compound	symmetry	system	theory	vacuum work function [eV]	measured
KIn4(100) surface	#139	t_film = 9.9 Å	DFT (PBE)	3.5	-
iron(III) oxide(0001) surface	#167	t_film = 6.6 Å	AM05	3.9	work function = 5.4 eV (α, single crystal, (0001) face, polished and annealed)